DFT results

We ran r2SCAN meta-GGA on a neutral oxygen monovacancy (site 2 of 4) in strontium niobium oxide (SrNb$_7$O$_9$) (No. 123) (34-atom cell, from the pure elements) and found that its formation enthalpy is 6.45 eV.